Computed values

Co13Ni3 (Amm2) was studied in r2SCAN, where its formation energy per atom equals 0.01 eV atom⁻¹. Within HSE06, ordered Sr0.5Ca0.5SO4 (Pmmn) is found to have an average volume per atom of 13.8 Å^3/atom. Be3Al2C3 (Cm) was studied in HSE06 with spin-orbit coupling, where its calculated bandgap energy equals 1.37 eV. Within r2SCAN, the (10-11) face of Nb5WOs2 (P3121) is found to have a WF of 4.09 eV. The (101) face of Y4Ga2O9 (P21/c) was studied in r2SCAN, where its γ_surf equals 0.95 J/m2. Within HSE06, CaLa5Si12ON21 (P1) is found to have an average volume per atom of 12.4 Å^3/atom. Within r2SCAN+rVV10, the (21-34) face of Sc3AlO6 (R-3) (atoms: as cut) is found to have a depth of the valence band maximum below the vacuum level in semilocal DFT of 5.54 eV and an electron affinity χ from a semilocal functional of 0.56 eV. The (001) face of WMo2Ni3Pd3 (Pbcm) (non-spin-polarized) was studied in r2SCAN, where its WF equals 4.89 eV.